Compound & Space group & System & Method & Energy per atom referenced to the P4mm structure [meV atom⁻¹] \\
\hline
cubic lead(II) titanate & Pm$\bar{3}$m & initial space group: Pm-3m & PBE & 38.54 \\
cubic barium metatitanate & Pm$\bar{3}$m & - & PBE & 10.11 \\